Calculated properties

Task: estimate the r²SCAN result for a Ga atom (bonded to 5 O; to 4 O without the defect; 2.42 Å from the defect) at interstitial H (charge -1; as a hydroxyl; nearest metals In at 2.4 Å, Ga at 2.4 Å, In at 2.6 Å, In at 2.6 Å and In at 3.1 Å) in a-InGaO (In:Ga = 2:1) (remark: such values missed their lab check; a learned potential made the glass; metals trap two of the electrons, and in HSE06 such forms are almost never as stable as charge +1; includes a lasting rearrangement of the glass).
Answer: ⁷¹Ga quadrupole coupling constant (C_Q) 18.4 MHz and EFG tensor asymmetry 0.27

Task: estimate the r²SCAN result for a Ga atom (bonded to 4 O; 3.07 Å from the defect) at an O vacancy with one H 2.1 Å away (charge -1; as H on metal; the missing O was bonded to 2 Ga and 1 Zn; the metals nearest to the vacant site are Ga at 1.4 Å, Ga at 1.4 Å, Zn at 2.1 Å, In at 3.1 Å and Zn at 3.1 Å) in amorphous In-Ga-Zn-O (In:Ga:Zn = 1:1:2) (remark: such values missed their lab check; a learned potential made the glass; metals trap two of the electrons, and in HSE06 such forms are almost never as stable as charge +1; the sign means little, as η is near 1).
Answer: ⁷¹Ga quadrupole coupling constant (C_Q) 12.7 MHz and EFG tensor asymmetry 0.99

Q: What does LAK on r2SCAN geometries give for a Ga atom (bonded to 5 O; 2.11 Å from the defect) at an O vacancy holding one H (charge +1; as H on metal; the missing O was bonded to 3 Ga and 1 Zn; nearest metals Ga at 1.7 Å, Ga at 2.1 Å, Ga at 2.3 Å, Zn at 2.8 Å and Ga at 3.5 Å) in amorphous Ga-Zn oxide (Ga:Zn = 5:1) (remark: such values missed their lab check; a learned potential made the glass)?
A: The ⁷¹Ga quadrupole coupling constant (C_Q) is 21.3 MHz.

Q: What does HSE06 on r2SCAN geometries give for a Ga atom (bonded to 4 O; 2.96 Å from the defect) at an O vacancy holding one H (charge -1; as H on metal; the missing O was bonded to 2 Ga and 1 Zn; nearest metals Ga at 1.4 Å, Zn at 1.8 Å, Ga at 2.2 Å, Ga at 3.1 Å and Ga at 3.2 Å) in a-GaZnO (Ga:Zn = 2:1) (remark: such values missed their lab check; a learned potential made the glass; metals trap two of the electrons)?
A: The ⁷¹Ga quadrupole coupling constant (C_Q) is 24.4 MHz.

Task: estimate the r²SCAN result for a Ga atom (neighbours O at 1.83, 1.89 and 1.91 Å; H at 1.55 Å; nearest metal Zn at 3.12 Å; 1.55 Å from the defect) at an O vacancy with one H 2.5 Å away (charge +1; as H on metal; the missing O was bonded to 3 Ga; the metals nearest to the vacant site are Ga at 1.8 Å, Ga at 2.2 Å, Ga at 2.3 Å, Zn at 2.8 Å and Ga at 3.1 Å) in amorphous In-Ga-Zn oxide (In:Ga:Zn = 1:4:1) (remark: such values missed their lab check; a learned potential made the glass).
Answer: ⁷¹Ga quadrupole coupling constant (C_Q) -27.0 MHz and EFG tensor asymmetry 0.67

Q: What does HSE06 on r2SCAN geometries give for a Ga atom (bonded to 5 O; to 4 O without the defect; 3.64 Å from the defect) at an O vacancy (charge 0; the missing O was bonded to 3 Ga; nearest metals Ga at 1.4 Å, Ga at 1.7 Å, Ga at 2.3 Å, Ga at 3.3 Å and Ga at 3.4 Å) in Ga2O3 in the amorphous phase (remark: such values missed their lab check; a learned potential made the glass; includes a lasting rearrangement of the glass)?
A: The ⁷¹Ga quadrupole coupling constant (C_Q) is -24.7 MHz.

Task: estimate the HSE06 on r2SCAN geometries result for a Ga atom (neighbours O at 1.86, 1.92, 1.93 and 2.15 Å; H at 1.54 Å; nearest metal Ga at 3.04 Å; 1.54 Å from the defect) at interstitial H (charge -1; as H on metal; nearest metals Ga at 1.5 Å, Ga at 2.3 Å, Ga at 2.9 Å, Ga at 3.3 Å and In at 3.4 Å) in a-InGaO (In:Ga = 1:5) (remark: such values missed their lab check; a learned potential made the glass; usually not the lowest form at this charge).
Answer: ⁷¹Ga quadrupole coupling constant (C_Q) -34.6 MHz and EFG tensor asymmetry 0.36

Q: What does LAK on r2SCAN geometries give for a Ga atom (bonded to 4 O; 3.50 Å from the defect) at interstitial H (charge +1; as a hydroxyl; nearest metals Ga at 2.5 Å, In at 2.6 Å, In at 2.8 Å, In at 2.8 Å and In at 3.1 Å) in amorphous In-Ga-Zn-O (In:Ga:Zn = 2:3:1) (remark: such values missed their lab check; a learned potential made the glass)?
A: The ⁷¹Ga quadrupole coupling constant (C_Q) is -17.0 MHz.

Task: estimate the HSE06 on r2SCAN geometries result for a Ga atom (with a share of the trapped electrons; neighbours O at 1.94, 1.94 and 2.02 Å; nearest metal Zn at 2.43 Å; 1.6 Å from the defect) at an O vacancy holding one H (charge -1; as H on metal; the missing O was bonded to 1 Ga and 2 Zn; nearest metals Zn at 1.5 Å, Ga at 1.6 Å, Zn at 1.9 Å, Ga at 3.2 Å and Zn at 3.2 Å) in a-GaZnO (Ga:Zn = 1:2) (remark: such values missed their lab check; a learned potential made the glass; metals trap two of the electrons, and in HSE06 such forms are almost never as stable as charge +1).
Answer: ⁷¹Ga quadrupole coupling constant (C_Q) -29.5 MHz and EFG tensor asymmetry 0.78

Q: What does LAK on r2SCAN geometries give for a Ga atom (bonded to 5 O; to 4 O without the defect; 3.65 Å from the defect) at interstitial H (charge -1; as a hydroxyl; nearest metals Ga at 2.4 Å, Ga at 2.5 Å, In at 2.6 Å, In at 2.9 Å and Ga at 3.3 Å) in amorphous In-Ga-Zn-O (In:Ga:Zn = 3:2:1) (remark: such values missed their lab check; a learned potential made the glass; metals trap two of the electrons, and in HSE06 such forms are almost never as stable as charge +1)?
A: The ⁷¹Ga quadrupole coupling constant (C_Q) is -13.1 MHz.

Task: estimate the r²SCAN result for a Ga atom (neighbours O at 1.82, 1.87, 2.04 and 2.12 Å; H at 1.69 Å; nearest metal Zn at 2.72 Å; 1.67 Å from the defect) at an O vacancy holding one H (charge +1; as H on metal; the missing O was bonded to 2 In and 1 Ga; nearest metals Ga at 1.7 Å, In at 2.2 Å, In at 2.3 Å, Ga at 3.0 Å and Zn at 3.1 Å) in a-InGaZnO4 (low density, 4.75 g/cc) (remark: such values missed their lab check; a learned potential made the glass).
Answer: ⁷¹Ga quadrupole coupling constant (C_Q) 16.3 MHz and EFG tensor asymmetry 0.49

Q: What does r2SCAN with semicore states give for a Ga atom (bonded to 5 O at 1.86 to 2.01 Å) in a-InGaO (In:Ga = 3:1) (defect-free, quenched sample 5) (remark: such values missed their lab check; a learned potential made the glass)?
A: The ⁷¹Ga quadrupole coupling constant (C_Q) is 8.8 MHz.